Simulation summary

We ran LAK with a full core hole on r²SCAN geometries on an O atom (of a hydroxyl; neighbours In at 2.06 Å (which has 4 O), In at 2.30 Å (5 O); H at 0.968 Å; 0.97 Å from the defect) at interstitial H (charge +1; as a hydroxyl; nearest metals In at 2.6 Å, In at 2.6 Å, Zn at 3.7 Å, Zn at 3.7 Å and Zn at 3.8 Å) in low-density a-InGaZnO4 model with ρ = 4.75 g·cm⁻³ (remark: such values missed their lab check; a learned potential made the glass) and found that its shift of the onset of the O K-edge absorption (relative to the same atom without the defect) is 1.91 eV and its shift of the centroid of the O K-edge absorption (relative to the same atom without the defect) is 0.84 eV.